Simulation summary

HSE run on monoclinic HfO2 (space group P21/c), C on O's site next to Y on Hf's site finished: metastable (−/0) thermodynamic transition level above the valence band edge = 3.41 eV, metastable (−/0) thermodynamic transition level below the conduction band edge = 2.27 eV, metastable (2−/−) thermodynamic transition level above the valence band edge = 3.35 eV, metastable (2−/−) thermodynamic transition level below the conduction band edge = 2.34 eV